[HSE06@PBE] InAl2Sb3 [P3m1]: calculated largest eigenvalue gap in the neighborhood of the Fermi level = 1.075 eV, calculated gap between the highest occupied and lowest unoccupied levels = 1.075 eV